NaTlS in P3m1 by DFT-PBEsol => elastic Debye temperature 137.0 K
HfLu2Au in P4/mmm by DFT-PBEsol => elastic Debye temperature 212.3 K
AlB3P2Sb2 in Cmm2 by PET-OMAD-S (machine-learned potential) => elastic Debye temperature 448.8 K
GaGeIO6 in P312 by DFT-PBEsol => elastic Debye temperature 408.9 K
TaIr in P4/mmm by optB88-vdW => elastic Debye temperature 314.6 K
SrCO3 in R3m by DFT-HSE06 => elastic Debye temperature 404.9 K
BaMg2SeS2 in Immm by DFT-PBEsol => elastic Debye temperature 317.9 K
MgHfIrZn in F-43m by DFT-PBEsol => elastic Debye temperature 276.2 K
CoZnSi in P2_1/m by DFT-PBEsol => elastic Debye temperature 464.8 K
Co4HfZrSi4 in Cmmm by DFT-PBEsol => elastic Debye temperature 543.4 K
SrSnO3 in Cmcm by DFT-r2SCAN => elastic Debye temperature 495.5 K
MgAg2Cu in I4/mmm by DFT-HSE06 => elastic Debye temperature 251.1 K